DFT results

We ran HSE06-D3(BJ) on r2SCAN+rVV10 geometries on a bilayer of α-In2Se3-type Al2Se3 (fourfold side up) on α-In2Se3-type Al2Se3 (fourfold side down) in AbBcA CaBbC stacking (site order: bottom to top, uppercase = anion) (remark: not checked against measurements; sensitive to the layer spacing, which this method didn't relax) and found that its energy relative to AbBcA BcAaB stacking is 8.98 meV per unit cell.